First-principles data

According to r2SCAN meta-GGA, BaAg2Ga intermetallic [R-3m] has a density of 6.609 g/cm³, a mean distance to the nearest neighbour of 2.879 Å, a lattice constant a of 4.627 Å, a lattice constant c of 17.18 Å and a mean distance from Ag to its 6 nearest neighbours of 2.785 Å. According to HSE06 hybrid DFT, MoP (molybdenum phosphide) [Pnma] (remark: doubtful: the average over energy may be far from the value at the Fermi level itself, and can even change the other way) has a density of states within about 0.4 eV of the Fermi level of 0.370 states/eV per atom.